First-principles data

(010) LaPdAl2 surface (space group #63), terminated by La over 2 Al / r2SCAN / direction-averaged surface stress (tensile positive): 0.5 N/m
(10-11) Zn4Ta2O9 surface (space group #165), terminated by O (out of 3 O) over Zn (out of Zn2Ta), O, 2 O, ZnTa (out of Zn2Ta), 2 O (out of 3 O) and Zn2Ta, from the bulk band edges / r2SCAN / CBM depth below vacuum: 3.5 eV
(010) La6SnP4 surface (space group #63), terminated by 2 La over LaSn / r2SCAN+rVV10 / E_vac − EF: 3.2 eV
(001) CrTa2O6 surface (space group #136), terminated by half a layer of CrO2 over TaO2 / r2SCAN / m_loc of the uppermost Cr sites: 3.21 μB